First-principles data

r2SCAN run on molybdenum (space group #229), decohesion at a (100) layer of tantalum atoms substituting for molybdenum, 2.52 Ta per nm² or 1 per 4 primitive cells of the plane, neutral cell, cut between atomic planes 1.58 Å apart, with Ta on the relaxed surface after cleaving (remark: may be of another magnetic state; r2SCAN probably overstates the clean faces' magnetism) finished: work function (of the face with Ta) = 3.99 eV
r2SCAN run on copper (space group #225), decohesion at a (100) layer of rhodium atoms substituting for copper, 3.92 Rh per nm² or 1 per 4 primitive cells of the plane, neutral cell, cut between atomic planes 1.79 Å apart, with Rh on the relaxed surface after cleaving finished: work function (of the face with Rh) = 4.84 eV